At the r²SCAN level, Zr3SnO8 in P-43m, no. 215 shows a mean Bader basin volume (Zr) of 9.9 Å³, a mean Bader basin volume (Sn) of 10.1 Å³ and a mean Bader basin volume (O) of 11.9 Å³. According to r2SCAN+rVV10, Tl3PmY2S6 in C2/m, no. 12 has a mean Bader basin volume (Tl) of 29.6 Å³, a mean Bader basin volume (Pm) of 18.3 Å³, a mean Bader basin volume (Y) of 14.5 Å³ and a mean Bader basin volume (S) of 29.8 Å³.